Calculated properties

formula  symmetry  functional  electrical resistivity at 300 K [micro-ohm cm]
Ca₂ScO₃  Immm, #71  DFT (PBEsol)  21.8